Computed values

## K6O3Cl [P21/m]
r2SCAN+rVV10 results
average Bader volume of K: 21.2 Å^3
average Bader volume of O: 21.7 Å^3
average Bader volume of Cl: 37.4 Å^3